DFT results

- adsorbed cyclo-CH2CH2CH2CHCH on the (111) surface of platinum: rev-vdW-DF2 (remark: this method missed its lab check) E_ads (negative if bound) -1.68 eV, formation energy referenced to gas-phase CH4 and H2 3.12 eV
- N2 adsorbed on Ru(0001) precovered with 1.9 (Cp) per nm², 1.59 nm² cell: rev-vdW-DF2 (remark: this method missed its lab check on clean surfaces) E_ads (negative if bound) -0.86 eV
- adsorbed AlH2(N(CH3)2) on RuAl(110) with Al/Ru termination: optB88-vdW//rev-vdW-DF2 (remark: the same calculation in rev-vdW-DF2 missed its lab check) E_ads (negative if bound) -3.67 eV, ΔE_form (ref. Al(s), CH4(g), NH3(g), H2(g)) -1.51 eV
- Si2Cl6/CoSi(100) adsorption system (Co/Si-terminated, 2.6 CH2CHCH2/nm² preadsorbed), cell cross-section 1.17 nm^2: optB88-vdW//rev-vdW-DF2 (remark: the same calculation in rev-vdW-DF2 missed its lab check on clean surfaces; it may split as it lands) E_ads (negative if bound) -1.62 eV
- WO2 on the Si-precovered (16.9 atoms nm⁻²), Si-terminated tetragonal WSi2(112) surface, cell cross-section 1.24 nm^2: r2SCAN+rVV10//rev-vdW-DF2 (remark: the same calculation in rev-vdW-DF2 missed its lab check on clean surfaces; the surface itself rearranges; an adsorbed state may be short-lived; the layer has a lower arrangement that the search missed) E_ads (negative if bound) -5.50 eV
- Al(N(CH3)2)Cl2 adsorbed on Al-terminated NiAl(100): rev-vdW-DF2 (remark: this method missed its lab check) E_ads (negative if bound) -3.08 eV, E_form (ref. Al(s), CH4(g), NH3(g), HCl(g), H2(g)) -3.62 eV
- CH3 adsorbed on CsCl-type RuSi(110), Ru/Si termination, Cl precoverage 7.2 nm⁻², cell cross-section 0.97 nm^2: rev-vdW-DF2 (remark: this method missed its lab check on clean surfaces; the surface itself rearranges; the layer rearranges into a higher form than its reference, and a lower one may exist) E_ads (negative if bound) -1.78 eV, adsorption energy penalty vs. the clean surface (positive = weaker binding) 0.05 eV
- N2H4 adsorbed on aminated monoclinic HfO2(001), with 3.8 bridging NH2 and 3.8 bridging OH per nm², coverage 0.95 per nm², intact: RPBE-D3//r2SCAN+rVV10 (remark: not checked against measurements; the surface is metastable, as it has a lower form) adsorption energy E_ads (negative = exothermic) -0.96 eV
- SiHMe3 adsorbed on amorphous Al2O3 with 7.2 F per nm², molecularly adsorbed at 0.90 per nm²: r2SCAN+rVV10 (remark: not checked against measurements; one small patch, and a learned potential made the glass; the surface is metastable, as it has a lower form) adsorption energy E_ads (negative = exothermic) -0.91 eV
- CoCp2 adsorbed on Si(111), with one CH3 on each top Si atom, molecularly adsorbed at 0.87 per nm²: HSE06-D3//r2SCAN+rVV10 (remark: not checked against measurements) adsorption energy E_ads (negative = exothermic) -0.39 eV
- HCl on Al/Co-terminated CoAl(110) with 6.6 preadsorbed H atoms/nm², cell cross-section 0.91 nm^2: optB88-vdW//rev-vdW-DF2 (remark: the same calculation in rev-vdW-DF2 missed its lab check on clean surfaces) E_ads (negative if bound) -0.30 eV, adsorption energy penalty vs. the clean surface (positive = weaker binding) -0.02 eV
- dimethylaminosilane on a clean silver (111) surface, molecularly adsorbed at 0.87 per nm²: vdW-DF2 (remark: the same calculation in r2SCAN+rVV10 missed its lab check) adsorption energy E_ads (negative = exothermic) -0.50 eV
- OH on GaN(10-10) with full NH2 coverage of the top Ga atoms and full H coverage of the top N atoms (one per atom), molecularly adsorbed at 1.01 per nm²: ωB97M-V//r2SCAN+rVV10 (remark: not checked against measurements; at best metastable, as a reacted form is lower in r2SCAN+rVV10) adsorption energy E_ads (negative = exothermic) -0.46 eV
- AlHCl2 adsorbate on Al/Cu-terminated θ-phase CuAl2(101): rev-vdW-DF2 (remark: this method missed its lab check) E_ads (negative if bound) -1.43 eV, formation energy, ΔE_form, using solid Al, HCl gas and H2 gas as references -3.10 eV
- CH3 on Al/Rh-terminated RhAl(110) at an initial Al adatom coverage of 9.9 × 10¹⁴ cm⁻², cell cross-section 1.01 nm^2: rev-vdW-DF2 (remark: this method missed its lab check on clean surfaces) E_ads (negative if bound) -2.81 eV, adsorption energy penalty vs. the clean surface (positive = weaker binding) -0.88 eV
- aniline adsorbed on α-quartz SiO2(10-10) with 7.6 vicinal silanols per nm², molecularly adsorbed at 0.76 per nm²: r2SCAN+rVV10 (remark: this method missed its lab check) adsorption energy E_ads (negative = exothermic) -0.78 eV